{"formula": "IrAlCl6", "sg": "R3", "xc": "r2SCAN+rVV10", "mass density [g cm⁻³]": 4.08, "decomposition energy (negative if stable) [meV per atom]": -7, "cohesion energy [eV/atom]": 3.70}
{"formula": "Ba5In2Hf2O11F2", "sg": "I4/mmm", "xc": "DFT-r2SCAN", "magnetic moment per atom [μB/atom]": 0.0}
{"formula": "copper(I) selenide (Cu2Se)", "sg": "P-3m1", "xc": "DFT-r2SCAN", "magnetic moment per atom [μB/atom]": 0.0}
{"formula": "TaTi3N4", "sg": "Pm-3m", "xc": "r2SCAN+rVV10", "bulk elastic modulus [GPa]": 319}
{"formula": "ZrMgN2", "sg": "R-3m", "xc": "DFT-r2SCAN", "cell volume per atom [Å3/atom]": 11}
{"formula": "Sr2Ru3O8", "sg": "C2/m", "case": "(100) surface", "xc": "DFT-r2SCAN", "ionisation energy [eV]": 1.7}
{"formula": "K6Si2H5S4F", "sg": "P21", "xc": "DFT-HSE06", "formation energy [eV/atom]": -1.0}
{"formula": "Ag3CuPt4", "sg": "P2/m", "xc": "r2SCAN+rVV10", "G [GPa]": 65, "Young modulus [GPa]": 177}